Computed values

At the DFT-r2SCAN level, an extra Zn atom in porous organosilicate glass (SiCOH) with two methyl groups to three Si (charge +2, mean over cells' lowest sites) (remark: this method missed its lab check; the glass is a bond-switching model) shows a NN distance around Zn of 1.98 angstrom.